{"compound": "wurtzite aluminum nitride", "system": "aluminum-site yttrium neighboring aluminum-site silicon, charge 0, spin 1/2, about C1 symmetry, nucleus: Y with 5 N at 2.15 to 2.92 Å, part of the defect, 2.96 Å from the atom with the most spin", "method": "DFT-HSE06", "remark": "the isotropic part lacks core polarization", "⁸⁹Y principal hyperfine coupling constant (smallest in magnitude) [MHz]": -17.5, "intermediate-magnitude principal component of A(⁸⁹Y) [MHz]": -19.1, "yttrium-89 principal hyperfine coupling of greatest magnitude [MHz]": -48.8}
{"compound": "cubic yttria", "system": "oxygen vacancy neighboring oxygen-site fluorine, charge 0, spin 1/2, about C1 symmetry, nucleus: Y with 4 O at 2.22 to 2.35 Å and 1 F at 2.58 Å, with the most spin", "method": "DFT-HSE06", "remark": "hardly checked against measurements for such a metal; the orbital term is left out, and may be large; the isotropic part lacks core polarization", "⁸⁹Y principal hyperfine coupling constant (smallest in magnitude) [MHz]": -30.7, "intermediate-magnitude principal component of A(⁸⁹Y) [MHz]": -38.0, "yttrium-89 principal hyperfine coupling of greatest magnitude [MHz]": -47.7}
{"compound": "monoclinic hafnia", "space_group": "P21/c, #14", "system": "hydrogen in an interstitial position neighboring hafnium-site yttrium, charge -1, spin 1/2, about C1 symmetry, nucleus: Y with 7 O at 2.15 to 2.35 Å and 1 H at 2.73 Å, part of the defect, 4.23 Å from the atom with the most spin", "method": "DFT-HSE06", "remark": "hardly checked against measurements for such a metal; this charge is never the stable one; the isotropic part lacks core polarization", "⁸⁹Y principal hyperfine coupling constant (smallest in magnitude) [MHz]": 0.02, "intermediate-magnitude principal component of A(⁸⁹Y) [MHz]": 0.04, "yttrium-89 principal hyperfine coupling of greatest magnitude [MHz]": -0.06}